Calculated properties

Ga7P2As4Sb (No. 160) by PBEsol → lowest optical phonon frequency at Γ (imaginary shown as negative) 31.95 1/cm, mean κ_lat (T = 300 K) 19.05 W/m·K, lattice contribution to the thermal conductivity normal to the c axis at room temperature 21.77 W/m·K, lattice thermal conductivity parallel to c (300 K) 13.62 W/m·K, direction-averaged lattice contribution to the thermal conductivity at room temperature with every element isotopically pure 19.43 W/m·K